{"formula": "Sr3GaN3", "sg": "P63/m", "xc": "ensemble Monte Carlo (on r²SCAN's valleys corrected by HSE06)", "mean velocity of electrons over their first 50 nm at 300 kV/cm [10⁷ cm/s]": 2.81, "drift velocity of electrons at 300 kV/cm [10⁷ cm/s]": 1.36}